DFT results

NbIrSn (space group F-43m, #216), temperature: 300 K by r2SCAN -> Λ_median of heat-carrying phonons 78 nm, median heat-carrier speed 2.5 km s⁻¹, τ_median of heat-conducting phonons 26 ps
Ge3O4 (space group Pbam, #55), temperature: 300 K by r2SCAN -> Λ_median of heat-carrying phonons 39 nm, median heat-carrier speed 3.0 km s⁻¹, τ_median of heat-conducting phonons 12 ps